First-principles data

[r2SCAN+rVV10] a free-standing (111) film of 5 cation layers cut from polar orthorhombic (Pca21) Hf0.5Zr0.5O2, polar axis c, Hf and Zr in alternate planes, with 4 × (O added as a peroxide) on each face per 45 Å² cell (remark: not checked against measurements): mean nearest-neighbor cation–anion distance in cation layer 4 from the polarization's positive face = 2.121 Å, mean nearest-neighbor cation–anion distance in cation layer 5 from the polarization's positive face = 2.151 Å